Simulation summary

## BaNiP2O7 (Pnma)
r²SCAN+rVV10 results
mean atomic volume: 13.3 Å³ per atom

## InNbO2F (P4/mmm)
DFT-r2SCAN results
modulus of rigidity (G): 61 GPa
Young's modulus: 160 GPa

## Cu2S (P63/mcm)
DFT-HSE06 results
computed electronic band gap: 0.00 eV
lab value: Cu2S (phase not stated): band gap 1.2 eV (0 K)

## Mg2RhSi2 (C2/m)
DFT-r2SCAN results
mean atomic volume: 16.7 Å³ per atom

## Cu2BeSiS4 (Pmn21), temperature: 300
DFT-r2SCAN results
highest principal lattice thermal conductivity (LTC) at 300 K from an r2SCAN phonon BTE calculation: 10.58 W m⁻¹ K⁻¹
isotropic average of the lattice thermal conductivity tensor at 300 K without isotopic disorder (phonon Boltzmann equation, r2SCAN meta-GGA): 9.71 W m⁻¹ K⁻¹
proportion of heat-carrying phonon scattering due to four-phonon interactions in an r2SCAN BTE calculation at 300 K: 11.4 %
phonon MFP at 50% of cumulative κL at 300 K from the Boltzmann transport equation with r2SCAN: 225.1 nm
a-axis lattice thermal conductivity at 300 K (r2SCAN, phonon BTE): 10.58 W m⁻¹ K⁻¹
component of the lattice thermal conductivity tensor along b at 300 K (DFT-r2SCAN, BTE): 8.37 W m⁻¹ K⁻¹

## CsGaAlTaO6 (I41/a)
DFT-HSE06 results
heat of formation: -2.57 eV per atom

## ZnHf2S4 (Pmma), no spin
DFT-r2SCAN results
mean atomic volume: 20.1 Å³ per atom

## Sc8Co7Rh (321) (Pm-3m), no spin
DFT (LDA) results
surface energy per unit area: 2.16 J/m2

## Mg2CdZn2Se5 (Imm2)
Boltzmann equation in r²SCAN+rVV10 results
proportion of κL due to wave-like phonon tunnelling at 300 K (Boltzmann equation, r2SCAN): 2.17 %
ratio of κL in the most conductive direction to that in the least conductive at 300 K (Boltzmann transport, r²SCAN): 1.63
minimum over directions of the lattice thermal conductivity κl at 300 K from r2SCAN Boltzmann transport: 4.89 W m⁻¹ K⁻¹
average relative linewidth ⟨Γ/ω⟩ at 300 K from the r2SCAN phonon Boltzmann equation: 1.15 %
direction-averaged lattice thermal conductivity κL at 300 K from dispersion-corrected r2SCAN: 6.5 W m⁻¹ K⁻¹

## Pd5Cu2In2 (Cmmm), (191) surface
DFT-r2SCAN results
vacuum work function: 4.67 eV

## IrWO6 (R-3)
r²SCAN+U results
maximum local magnetic moment: 0.63 μ_B
saturation magnetization: 0.00 T
magnitude of the spin polarization at the Fermi level: 0.00 %
ferromagnetic stabilization energy relative to the lowest competing magnetic order: -82 meV per magnetic atom

## LiCa3Ni4H12 (Im-3m)
DFT-r2SCAN results
mean atomic volume: 8.2 Å³ per atom